Zn3Ti/amorphous hafnium oxide gate stack | DFT (r2SCAN) (remark: a learned potential made the glass) | vacuum work function of the electrode cleaved from the insulator 3.84 eV | rigid work of separation 1.56 J/m²
Zn3Al/amorphous alumina gate stack | DFT (r2SCAN) (remark: a learned potential made the glass) | vacuum work function of the electrode cleaved from the insulator 4.18 eV | rigid work of separation 0.865 J/m²